Calculated properties

crystal; case; theory; remark; result
F on H-saturated Ge(100)-2×1 (one H per dimer atom); coverage 0.78 per nm²; r2SCAN+rVV10; "not checked against measurements; a bond of the surface opens"; "adsorption energy, defined as E(adsorbate/surface) − E(surface) − E(free adsorbate) -3.18 eV; E_ads (vs. ½ F2) -2.32 eV"
PH3 adsorbed on the clean Cu2O(111) surface; coverage 0.81 per nm², intact; r2SCAN+rVV10; "not checked against measurements; distant slab atoms move, so it may depend on the cell's size; the surface is metastable, as it has a lower form"; adsorption energy, defined as E(adsorbate/surface) − E(surface) − E(free adsorbate) -1.63 eV
ClF3/rutile SnO2(110), hydroxylated (terminal OH: 4.7 nm⁻², bridging OH: 4.7 nm⁻²); coverage 0.78 per nm², intact; r2SCAN+rVV10; "not checked against measurements; depends on the slab's thickness; a bond of the surface opens"; adsorption energy, defined as E(adsorbate/surface) − E(surface) − E(free adsorbate) -0.96 eV
SiH3(NMe2) adsorbed on amorphous HfO2 with 6.7 OH per nm²; coverage 0.84 per nm², intact; rev-vdW-DF2//r2SCAN+rVV10; "not checked against measurements; one small patch, and a learned potential made the glass"; adsorption energy, defined as E(adsorbate/surface) − E(surface) − E(free adsorbate) -0.84 eV
HMe-amd adsorbed on Cu(111); HMe-amd: N,N'-dimethylacetamidine; RPBE//rev-vdW-DF2; the same calculation in rev-vdW-DF2 missed its lab check; "energy of adsorption (negative = exothermic) 0.10 eV; ΔE_f (vs. CH4(g), NH3(g), H2(g)) 5.42 eV"
CO2 on a-Al2O3 with 7.2 F per nm²; coverage 0.90 per nm², intact; rev-vdW-DF2//r2SCAN+rVV10; "not checked against measurements; one small patch, and a learned potential made the glass; the surface is metastable, as it has a lower form"; adsorption energy, defined as E(adsorbate/surface) − E(surface) − E(free adsorbate) -0.47 eV
SiI3CH2CHCH2 adsorbed on Si-terminated PtSi(011) (axes b < a < c); -; optB88-vdW//rev-vdW-DF2; the same calculation in rev-vdW-DF2 missed its lab check; "energy of adsorption (negative = exothermic) -2.08 eV; formation energy relative to CH4(g), SiH4(g), HI(g) and H2(g) -1.37 eV"
SiH3(NEt2) adsorbed on bare anatase TiO2(101); coverage 0.86 per nm², intact; r2SCAN+rVV10; not checked against measurements; adsorption energy, defined as E(adsorbate/surface) − E(surface) − E(free adsorbate) -1.03 eV